When monoclinic Rb2Li2ZrTe4 (#12) is calculated with HSE06 hybrid DFT, the calculated smallest direct band-gap energy Eg,dir is 0.96 eV.
We ran HSE06 hybrid DFT on BiBr3 (R-3) and found that its calculated band gap Eg is 3.52 eV.